First-principles data

## orthorhombic Ba2ThC6 [#65]
r2SCAN+rVV10 results
net magnetization: 0.0 Bohr magnetons per atom

## tetragonal TlNi2Se2 [#139]
PBE results
net magnetization: 0.0 Bohr magnetons per atom

## cubic Yb3PtN [#221]
r2SCAN+rVV10 results
net magnetization: 0.2 Bohr magnetons per atom

## cubic Pt2Ge [#225]
r²SCAN results
net magnetization: 0.0 Bohr magnetons per atom

## tetragonal Y5Pd2Tl [#123]
r²SCAN results
remark: the magnetic order is undecided
net magnetization: 0.0 Bohr magnetons per atom

## hexagonal W12HgC11 [#187]
r²SCAN results
net magnetization: 0.0 Bohr magnetons per atom

## rhombohedral Pb2MgMoO6 [#146]
r²SCAN results
net magnetization: 0.0 Bohr magnetons per atom

## rhombohedral Zr3Al3C5 [#160]
r²SCAN results
net magnetization: 0.0 Bohr magnetons per atom

## TiO2-II
r²SCAN results
net magnetization: 0.0 Bohr magnetons per atom

## orthorhombic Bi2ZnO4 [#60]
r2SCAN+D4 results
net magnetization: 0.0 Bohr magnetons per atom

## monoclinic Cs2BaNb2O7 [#12]
r²SCAN results
net magnetization: 0.0 Bohr magnetons per atom

## Li2WO4-I
r²SCAN results
net magnetization: 0.0 Bohr magnetons per atom